Calculated properties

## trigonal NbPBr [P3m1]
PBEsol results
mean density of states in a window of roughly ±0.2 eV centred on EF: 0.882 states/eV per atom

## rhombohedral AuGaSSe [R3m]
optB88-vdW results
mean density of states in a window of roughly ±0.2 eV centred on EF: 0.192 states/eV per atom
average electron speed at the Fermi level: 3.415 10⁵ m/s

## tetragonal La2HgGeO6 [P4/mmm]
PBEsol results
mean density of states in a window of roughly ±0.2 eV centred on EF: 0.257 states/eV per atom

## tetragonal Si2GeC [P-4m2]
LDA results
mean density of states in a window of roughly ±0.2 eV centred on EF: 0.214 states/eV per atom
average electron speed at the Fermi level: 5.208 10⁵ m/s

## cubic Sn3SiGe4 [P-43m], ε_biax = +2.4% in the (001) plane, all other strains zero
PBEsol results
mean density of states in a window of roughly ±0.2 eV centred on EF: 0.045 states/eV per atom
E(ε) − E(0): 11.36 meV atom⁻¹
⟨σ∥⟩ (tension positive): 2.817 GPa

## trigonal NbVN2 [P3m1]
PBE results
mean density of states in a window of roughly ±0.2 eV centred on EF: 0.555 states/eV per atom
average electron speed at the Fermi level: 2.633 10⁵ m/s
Drude plasma energy ħω_p averaged over directions: 3.129 eV
intraband plasma frequency ωp (E ∥ ab): 3.111 eV
bare c-axis plasma frequency ωp,c: 3.165 eV
product of resistivity and electron mean free path, averaged over directions: 15.49 10⁻¹⁶ Ω m²

## cubic In2Cu [Fm-3m], pressure: 20 GPa, input structure: I4/mmm
LDA results
mean density of states in a window of roughly ±0.2 eV centred on EF: 0.268 states/eV per atom
average electron speed at the Fermi level: 13.43 10⁵ m/s

## rhombohedral MnRuO3 [R3c]
r2SCAN results
remark: doubtful
mean density of states in a window of roughly ±0.2 eV centred on EF: 0.377 states/eV per atom
near-EF spin polarization: 100 %
largest atomic spin magnetic moment: 3.358 μ_B